Np (P4/nmm), +3% biaxial strain in the (001) plane | DFT (LDA) | density of electronic states g(E) within roughly 0.2 eV on either side of the Fermi level 2.729 states/eV per atom | Fermi-surface average of vF 1.741 10⁵ m/s
Pd3Au3In2 (Pmmm, #47) | MACE-MPA-0 (machine-learned potential) (remark: without LO-TO splitting) | highest optical phonon frequency at Γ 156 cm^-1
BaIr2Sn5 (Immm, #71) | DFT-PBEsol | formation energy from the elements -0.36 eV per atom
CdAl2Te4 (P-42m) | r²SCAN+rVV10 (remark: doubtful) | hole effective mass mh* harmonically averaged over directions 0.630 m_e
As3SeS2Cl3 (P1, #1), P1 site ordering, fraction of unlike pairs = 53% | DFT (LDA) (remark: doubtful) | hole effective mass mh* harmonically averaged over directions 1.028 m_e
Cs2PdO2 (Immm, #71) | DFT-PBEsol | calculated minimum direct band gap 0.938 eV
LaCoNb2O7Cl (P4/mmm) | PBEsol+DMFT | calculated band gap Eg 0.92 eV
C5FeO5 (C2/c, #15) | r²SCAN+D3(BJ) | calculated minimum direct band gap 3.908 eV